Computed values

Formula & System & Functional & Remark & Result \\
\hline
amorphous InZnO_x (In/Zn = 1/3) & Zn atom (bonded to 4 O; 3.94 Å from the defect) at interstitial H (charge -1; as H on metal; nearest metals Zn at 1.6 Å, Zn at 1.9 Å, In at 2.2 Å, Zn at 3.0 Å and Zn at 3.1 Å) & DFT (r2SCAN) & such values missed their lab check; a learned potential made the glass; usually not the lowest form at this charge & ⁶⁷Zn quadrupole coupling constant (C_Q) -16.6 MHz; EFG asymmetry parameter η 0.79 \\
underdense amorphous InGaZnO$_4$ of density 5.53 g/cm³ & Zn atom (bonded to 5 O; 3.67 Å from the defect) at interstitial H (charge +1; as a hydroxyl; nearest metals Ga at 2.3 Å, Zn at 2.4 Å, Zn at 2.5 Å, Zn at 2.5 Å and Ga at 2.9 Å) & HSE06 on r2SCAN geometries & such values missed their lab check; a learned potential made the glass & ⁶⁷Zn quadrupole coupling constant (C_Q) -28.0 MHz \\
amorphous GaZnO_x (Ga/Zn = 1/2) & Zn atom (bonded to 4 O; 3.31 Å from the defect) at an O vacancy (charge +2; the missing O was bonded to 1 Ga and 2 Zn; nearest metals Zn at 2.3 Å, Zn at 2.6 Å, Ga at 2.9 Å, Zn at 3.1 Å and Zn at 3.1 Å) & LAK on r2SCAN geometries & such values missed their lab check; a learned potential made the glass & ⁶⁷Zn quadrupole coupling constant (C_Q) 19.5 MHz \\
amorphous InZnO_x (In/Zn = 1/5) & Zn atom (neighbours O at 1.95, 1.98 and 2.05 Å; H at 1.57 Å; nearest metal Zn at 2.63 Å; 1.57 Å from the defect) at an O vacancy with one H 2.2 Å away (charge -1; as H on metal; the missing O was bonded to 4 Zn; the metals nearest to the vacant site are Zn at 1.6 Å, Zn at 1.6 Å, Zn at 1.9 Å, Zn at 2.3 Å and Zn at 3.4 Å) & LAK on r2SCAN geometries & such values missed their lab check; a learned potential made the glass; it may ionize in a larger cell; metals trap two of the electrons, and in HSE06 such forms are almost never as stable as charge +1 & ⁶⁷Zn quadrupole coupling constant (C_Q) 24.4 MHz; EFG asymmetry parameter η 0.36 \\